{"compound": "Ru(0001)-p(2×2)-O (θ = 1/4, hcp sites)", "system": "C atom (in CH3; bonded to 3 H, and to 3 Ru of the surface) of reacted AlMe3 (split into C2H6Al (on O and Ru) and CH3 (on Ru)), adsorbate coverage of 0.99 per nm²", "method": "PBEsol ΔSCF on r2SCAN+rVV10 geometries", "remark": "not checked against measurements; other products may be lower", "core-level C 1s binding-energy shift (relative to C bonded to 3 H and Al in gaseous AlMe3, after adding the adsorbate-free surface's work function) [eV]": -0.24}
{"compound": "Rh(111) (clean surface)", "system": "C atom (bonded to H and 2 O) of intact adsorbed HCOOH, adsorbate coverage of 1.01 per nm²", "method": "PBEsol ΔSCF on r2SCAN+rVV10 geometries", "remark": "not checked against measurements; at best metastable, as a reacted form is lower", "core-level C 1s binding-energy shift (relative to C bonded to H and 2 O in gaseous HCOOH, after adding the adsorbate-free surface's work function) [eV]": -2.95}
{"compound": "hydroxylated α-cristobalite SiO₂(101) (single silanols, 4.9 OH/nm²)", "system": "C atom (in C3H7O2Si; bonded to 3 H and Si; one of 2 alike) of the adsorbed product of the step O-SiMe2(NMe2)* + HCOOH → O-SiMe2(O2CH)* + HNMe2 (earlier: SiMe2(NMe2)2 binds at O-H and loses NMe2 as HNMe2), adsorbate coverage of 0.61 per nm²", "method": "PBEsol ΔSCF on r2SCAN+rVV10 geometries", "remark": "not checked against measurements; the product may have lower forms", "core-level C 1s binding-energy shift (relative to C bonded to 3 H and Si in gaseous SiMe2(NMe2)2) [eV]": 0.48}
{"compound": "chlorine-passivated Si(100)-2×1 surface with a single Cl on every dimer atom", "system": "C atom (in C6H10; bonded to 2 C, and to Si of the surface) of reacted 3-hexyne (turned into C6H10Cl (with Cl from the slab, on Si)), adsorbate coverage of 0.85 per nm²", "method": "HSE06 ΔSCF on r2SCAN+rVV10 geometries", "remark": "not checked against measurements; other products may be lower", "core-level C 1s binding-energy shift (relative to C bonded to 2 C in gaseous hexyne) [eV]": -0.51}